According to r2SCAN, an O atom (bonded to 1 In and 2 Ga; 3.06 Å from the defect) at an O vacancy holding one H (charge +1; as H on metal; the missing O was bonded to 2 In and 1 Ga; nearest metals Ga at 1.9 Å, In at 2.7 Å, Ga at 3.0 Å, Ga at 3.2 Å and In at 3.2 Å) in amorphous In-Ga oxide (In:Ga = 1:2) (remark: such values missed their lab check; a learned potential made the glass) has a ¹⁷O quadrupolar coupling constant C_Q of 4.66 MHz and a ηQ of 0.78.
At the r2SCAN level, an O atom (bonded to 3 In and 1 Ga; 2.69 Å from the defect) at an O vacancy holding two H (charge +2; as one H on metal and a hydroxyl; the missing O was bonded to 1 In and 2 Ga; nearest metals Ga at 1.8 Å, Ga at 2.0 Å, In at 2.6 Å, In at 3.3 Å and In at 3.3 Å) in a-In-Ga-O (cation ratio In:Ga = 2:1) (remark: such values missed their lab check; a learned potential made the glass; includes a lasting rearrangement of the glass) shows a ¹⁷O quadrupolar coupling constant C_Q of -1.71 MHz and a ηQ of 0.49.
According to r²SCAN with semicore states, an O atom (bonded to 2 Ga and 1 Zn at 1.82 to 2.02 Å) in a-Ga-Zn-O (cation ratio Ga:Zn = 1:1) (defect-free, quenched sample 7) (remark: such values missed their lab check; a learned potential made the glass) has a ¹⁷O quadrupolar coupling constant C_Q of 4.92 MHz.